First-principles data

near-interface N dangling bond back-bonded to two Si for Si3N4 on Si(001), 3.0 Å into the amorphous Si3N4 from interface 1, total charge 0, reaction: N-H + H′2 → N-H′ + HH′ | r2SCAN (remark: one path at one site in one model; the products have a lower arrangement; not checked against measurements) | energy of the final state with respect to the neutral passivated site alone and a free H2 molecule 0.72 eV